Benchmark for tetragonal GeP (I4mm)

### Lattice constant c
| source | value | notes |
|---|---|---|
| r2SCAN meta-GGA | 5.723 Å | calculated |
| rev-vdW-DF2 | 5.707 Å | calculated |
| lab | 5.581 Å | tetragonal high-pressure phase (distorted NaCl), quenched, X-ray precession photographs |

### Lattice constant a
| source | value | notes |
|---|---|---|
| r2SCAN meta-GGA | 3.535 Å | calculated |
| rev-vdW-DF2 | 3.56 Å | calculated |
| lab | 3.544 Å | tetragonal high-pressure phase (distorted NaCl), quenched, X-ray precession photographs |

### Density
| source | value | notes |
|---|---|---|
| rev-vdW-DF2 | 4.757 g/cm³ | calculated |
| DFT (PBEsol) | 4.92 g/cm³ | calculated |
| r2SCAN+D4 | 4.88 g/cm³ | calculated |
| r2SCAN meta-GGA | 4.81 g/cm³ | calculated |
| lab | 4.9 g/cm³ | tetragonal high-pressure phase (distorted NaCl), quenched, X-ray density |